Simulation summary

We ran DFT-HSE06 on a neutral Pt-on-Ge antisite in PtGeTe in Pca2$_1$ (24-atom cell) and found that its calculated gap between filled and empty levels is 0.017 eV.
When N at the O position (next to 1 Si) in HfTi$_2$SiO$_8$ in P2 (1 in 16) is calculated with DFT-PBEsol, the net spin moment of the cell is 1 μB and the largest spin moment on one atom is 0.599 μB.
When As at the N position (site 5 of 5) in Ga$_7$AlN$_5$P$_3$ in P3m1 (1 in 15) is calculated with DFT-HSE06, the substitution energy is 1.3 eV.
We ran r²SCAN+D3(BJ) on a neutral S-site vacancy (site 4 of 4) in ordered W$_{0.25}$Mo$_{0.75}$S$_2$ in P-6m2 (48-atom cell) and found that its mean outward shift of the defect site's first shell of neighbours is -0.029 Å and its largest shift of a host atom is 0.041 Å.
When chalcopyrite ZGP in I-42d is calculated with DFT (LDA), the calculated widest gap near the Fermi level is 1.001 eV and the calculated gap between filled and empty levels is 1.001 eV. When it is measured, the band gap is 2.2 eV (chalcopyrite, 0 K, direct).
When Bi substituting for Zr in a sheet of HfZrSnSe6 (1 in 4) is calculated with DFT-HSE06, the work function is 6.4 eV.
When Ca$_2$MnO$_3$ in Immm is calculated with MACE-MPA-0 (machine-learned potential), the shear modulus (Hill average) is 68.01 GPa, the Young's modulus (Hill average) is 170.8 GPa, the Poisson's ratio (Hill average) is 0.256, the longitudinal speed of sound in a polycrystal is 7.344 km/s, the transverse speed of sound in a polycrystal is 4.208 km/s and the elastic Debye temperature is 589.0 K.
We ran HISS on Cd$_2$Hg$_3$Zn$_2$Te$_7$ in Cm (remark: doubtful) and found that its calculated widest gap near the Fermi level is 0.856 eV.
We ran PET-OMAD-S (machine-learned potential) on ordered Sr$_2$Al$_{0.5}$Ga$_{2.5}$ in Amm2 and found that its bulk modulus is 34 GPa.
When ordered Ta$_{0.5}$Nb$_{0.5}$Pt$_3$ in Pmm2 is calculated with DFT-r2SCAN, the calculated band gap is 0.0 eV.
We ran PET-MAD-S 1.6 (machine-learned potential) on Ta substituting for Re (site 1 of 2) in Re3MoO12 in Pmmm (1 in 6) and found that its substitution energy is -3.8 eV.
When a neutral Ge-site vacancy (next to 1 Ni and 6 Pt) in RuPt$_4$NiGe$_4$ in Amm2 (30-atom cell, from the pure elements) is calculated with r²SCAN+rVV10, the defect formation energy is 2.3 eV.